Simulation summary

Q: What does HISS give for tetragonal HNSr (110) in I4mm, tetragonal (t_film = 10.6 Å)?
A: The computed energy gap is 2.3 eV.

Q: What does DFT (PBEsol) give for the (010) surface of Ti3VC2N2 in C2/m (4.5 Å film)?
A: The computed energy gap is 0.0 eV.

Q: What does HSE06 hybrid DFT give for the (010) surface of Ba2Cu3O5 in Immm (3.9 Å film)?
A: The computed energy gap is 0.0 eV.

Q: What does HSE06 hybrid DFT give for triclinic InNaP in P-1, triclinic?
A: The computed energy gap is 1.0 eV.

Task: estimate the HSE06 hybrid DFT result for monoclinic C3Ti2Zr2 (001) in C2/m, monoclinic (t_film = 10.5 Å).
Answer: computed energy gap 0.0 eV

Q: What does HSE06 hybrid DFT give for a (110) film of TiRh2Al3 (about 8 Å thick (on the ordered crystal's own axes), with Cu for the outermost Al)?
A: The computed energy gap is 0.0 eV.

Task: estimate the r2SCAN+D3(BJ) result for a two-dimensional structure of rhombohedral NbSeTe in R3m, rhombohedral (2-layer slab).
Answer: computed energy gap 0.0 eV

Q: What does r2SCAN meta-GGA give for tetragonal C5HfTi4 in I4/m, tetragonal?
A: The computed energy gap is 0.0 eV.